{"formula": "fcc Sn", "case": "(111)-oriented surface, 13.9 Å thick film", "measured": "Sn (phase not stated): mean surface energy = 0.685 J/m² (at high temperature, zero creep)", "xc": "PET-OMat-S (machine-learned potential)", "specific surface energy [J/m^2]": 0.25}
{"formula": "SnSeS", "sg": "#74", "case": "(110)-oriented surface, 8.0 Å thick film", "xc": "revPBE+D3(BJ)", "remark": "doubtful: it includes the strain energy of another functional's geometry", "specific surface energy [J/m^2]": 0.60}
{"formula": "Pd4Se", "sg": "#114", "case": "(001)-oriented surface, 11.3 Å thick film", "xc": "PET-OMAD-S (machine-learned potential)", "specific surface energy [J/m^2]": 1.29}
{"formula": "Mg5In", "sg": "P-62m", "case": "(10-10) surface, 14.4 Å film", "xc": "revPBE", "remark": "doubtful: it includes the strain energy of another functional's geometry", "specific surface energy [J/m^2]": 0.77}